hybrid DFT (HSE06) run on A-lanthanum sesquioxide, Ge at the La position paired with F at the O position (Ge_{La}–F_{O}), charge +1, spin 1/2, on the O site with 6 La at a mean 2.73 Å, about Cs symmetry, nucleus: La with 7 O at 2.34 to 2.69 Å, 3.47 Å from the atom with the most spin, mean of 2 alike (remark: this charge is never the stable one; the isotropic part lacks core polarization) finished: principal ¹³⁹La hyperfine value (smallest in size) = 14.9 MHz, principal ¹³⁹La hyperfine value (middle in size) = 15.4 MHz, principal ¹³⁹La hyperfine value (largest in size) = 17.3 MHz